DFT results

formula	space group	case	method	remark	result
Y3NiIn5	-	(10-10) film, about 13 Å thick (on the ordered crystal's own axes), with Tl for the outermost In	TASK	doubtful: the run may have ended in a false, metastable or unconverged electronic or spin state	electron work function 3.22 eV
Rb3PdF5	P4/mbm	Cl substituting for F (next to 4 Rb), 1 in 20	DFT (r2SCAN)	-	a-axis length 7.658 angstrom; unit-cell parameter c 6.315 angstrom; avg. dopant–NN distance (4 neighbors) 3.058 angstrom; ΔV_atom/V_atom 5.098 %
B1 Ca1 N1 Ru1	P4/nmm, #129	-	TM	-	DOS within ~0.4 eV of EF 0.508 states/eV per atom
Ta5 Ti1 W6	Immm, #71	-	r²SCAN+SOC	-	computed E_gap 0.00 eV